Computed values

Si(110), with one H on each top Si atom, then modified (added HF: 0.8 per nm²), recoil ejection of SiHF from the surface, kick along the outward normal to the group SiHF as a whole, which has 2 Si-Si bonds to the surface and whose Si lies 1.45 Å below the highest atom, 1.25 nm² cell at 0 K, one trajectory after a recoil of 6.557 eV / r²SCAN molecular dynamics / force pulling the SiHF back (at 10.3 fs) 2.70 eV/Å / force pulling the SiHF back (at 22.3 fs) 3.58 eV/Å / force pulling the SiHF back (at 35.8 fs) 3.37 eV/Å / force pulling the SiHF back (at 55.3 fs) 1.93 eV/Å / force pulling the SiHF back (at 86.8 fs) 0.59 eV/Å